Simulation summary

wurtzite AlN (P63mc), O on N's site next to Ti on Al's site, charge 0, spin 1, about Cs symmetry, nucleus: Al with 4 N at 1.84 to 1.91 Å, 3.15 Å from the atom with the most spin, mean of 2 alike
functional: PBEsol on HSE06 geometries
remark: the isotropic part lacks core polarization
isotropic hyperfine parameter a for ²⁷Al: 6.58 MHz
²⁷Al dipolar hyperfine coupling b (A$_∥$ = a$_{iso}$ + 2b): 0.62 MHz